First-principles data

SiO₂/4H-SiC structure (polar faces) after nitridation, C atom (bonded to 4 Si at 1.72 to 1.85 Å; 7.1 Å from the defect's centre; 1.8 Å into the 4H-SiC from the interface at the Si face (0001) of 4H-SiC) at interstitial H (charge -1; 5.3 Å into the amorphous SiO2 from the interface at the Si face (0001) of 4H-SiC) in a stack; HSE (remark: one small model of the interface; atoms move off their sites); ground-state intrinsic atomic orbital charge q_IAO of C: -1.12 e